Computed values

## La2 Pd3 Sn4 Zn1 (space group C222)
BEEF-vdW results
electronic density of states near the Fermi level (within about 0.4 eV): 0.487 states/eV per atom

## Ca2 N1 Sb1 Zn1 (space group P4/mmm), neutral Zn-site vacancy (V_Zn), 30-atom host supercell, chemical potentials taken from the elemental phases
r2SCAN meta-GGA results
E_form: 0.6 eV

## Ag1 O8 Pd4 (space group C2/m)
MACE-MPA-0 (machine-learned potential) results
mean atomic volume: 14 Å3/atom

## Ga1 In2 P1 Sb2 (space group P3m1)
DFT (PBEsol) results
mean atomic volume: 29 Å3/atom

## B6 Mg1 Sc2 (space group P6/mmm), (10-10)-oriented surface, 14.0 Å thick film
HSE06 hybrid DFT results
calculated band-gap energy: 0.0 eV

## La2 P1 Se1 (space group C2/c)
r2SCAN meta-GGA results
formation enthalpy: -2.1 eV/atom

## CaNi4Sb2 (space group I4/mcm), (101) surface, 13.5 Å film
r2SCAN+rVV10 results
electronic density of states near the Fermi level (within about 0.2 eV): 0.696 states/eV per atom

## low-cristobalite BeF₂, neutral interstitial F (Fᵢ), beryllium-rich, 48 atoms/cell
HSE06 hybrid DFT results
E_form: 7.4 eV